{"formula": "MgMnSe2O8", "sg": "I-4m2", "case": "neutral Mg-on-Se antisite (site 2 of 2), 36-atom cell", "xc": "DD-r2SCANH", "computed gap between filled and empty levels [eV]": 3.038, "net spin moment of the cell [μB]": 11, "largest spin moment on one atom [μB]": 4.645}
{"formula": "CdSn5Te6", "sg": "C2/m", "xc": "DFT-r2SCAN", "computed gap between filled and empty levels [eV]": 0.000}